Computed values

trigonal In4Al2As3P3 (space group P3m1) by DFT-PBEsol -> formation energy -0.28 eV/atom
tetragonal Rb2GaAlO4 (space group I-4) by DFT-r2SCAN -> formation energy -2.43 eV/atom
tetragonal Rh2AuGe (space group P4/mmm) by DFT-PBEsol -> formation energy -0.12 eV/atom
trigonal Hf2Ti2O (space group P-3m1) by WC (remark: doubtful: it includes the strain energy of another functional's geometry) -> formation energy -0.98 eV/atom
orthorhombic ZrMoN2 (space group Amm2) by PET-OMat-S (machine-learned potential) -> formation energy -0.99 eV/atom
cubic PdAuIn2 (space group Fm-3m) by DFT-r2SCAN -> formation energy -0.32 eV/atom
rhombohedral Pb2MgSnTe4 (space group R3m) by DFT-r2SCAN -> formation energy -0.55 eV/atom
trigonal CsGeAs (space group P3m1) by DFT-r2SCAN -> formation energy -0.34 eV/atom